Computed values

When SrMg2SbBi in P3m1 is calculated with TM, the energy of formation is -0.7 eV/atom.

When ordered Zr$_{0.5}$Ti$_{0.5}$GeSi in C2/m is calculated with PBEsol, the energy of formation is -0.4 eV/atom.

When LiNaCl2 in I-42d is calculated with r²SCAN, the energy of formation is -2.0 eV/atom.

When O$_{6}$ScSn$_{2}$Ta in Amm2 is calculated with PBEsol, the energy of formation is -2.4 eV/atom.

When FeTi$_{3}$ in Immm is calculated with r²SCAN, the energy of formation is -0.1 eV/atom.

When Hf3Zr2TiSn2 in Fmmm is calculated with LDA, the energy of formation is -0.3 eV/atom.

We ran r²SCAN on BaF$_{8}$Ra$_{3}$ in Pm$\bar{3}$m and found that its energy of formation is -4.1 eV/atom.

We ran revTPSS on B$_{2}$Co$_{2}$Ta in I4/mmm (remark: doubtful: it includes the strain energy of another functional's geometry) and found that its energy of formation is -0.6 eV/atom.

We ran PET-OMat-S (machine-learned potential) on HfIn$_{2}$Tl in I$\bar{4}$m2 and found that its energy of formation is 0.1 eV/atom.

We ran r²SCAN on Hf$_{3}$Ta$_{5}$V$_{4}$ in I4mm and found that its energy of formation is 0.1 eV/atom.

We ran r²SCAN on GeHf in P6$_{3}$/mmc (hexagonal wurtzite as starting point) and found that its energy of formation is -0.3 eV/atom.

We ran PET-MAD-S 1.6 (machine-learned potential) on CaFH$_{2}$Rb in P4/mmm and found that its energy of formation is -1.6 eV/atom.